DFT results

We ran DFT (r2SCAN) on a dilute Zn solute in TiTa2C3 (space group Immm) and found that its E_sol(Zn) is 2.44 eV, its enthalpy of solution of Zn at saturation is 2.44 eV and its Zn solute misfit volume ΔV is 1.3 Å³.
We ran DFT (r2SCAN) on a dilute Zn impurity in hexagonal NbSi2 and found that its E_sol(Zn) is 0.53 eV, its enthalpy of solution of Zn at saturation is 0.53 eV and its Zn solute misfit volume ΔV is 2.6 Å³.